Simulation summary

P21/c HfO2 with 12.5% of the cations replaced by Y, charge-balanced by O vacancies at 3.12% site concentration, in-plane cell vectors of the polar phase's (001) plane scaled by +2% biaxial strain, own orientation of lowest energy, one special quasi-random Hf28Y4O62 cell by HSE06 on r²SCAN+rVV10 geometries (remark: not checked against measurements) -> shift of the highest occupied level from its position in the polar Pca2_1 film, using anion alignment 0.04 eV, ΔE_C relative to the polar Pca21 film (aligned at the anions) -0.05 eV
P21/c ZrO2 with 6.25% of the cations replaced by La, charge-balanced by O vacancies at 1.56% site concentration, in-plane cell vectors of the polar phase's (111) plane scaled by -3% biaxial strain, own orientation of lowest energy, one special quasi-random Zr30La2O63 cell by HSE06 on r²SCAN+rVV10 geometries (remark: not checked against measurements) -> shift of the highest occupied level from its position in the polar Pca2_1 film, using anion alignment -0.06 eV, ΔE_C relative to the polar Pca21 film (aligned at the anions) -0.26 eV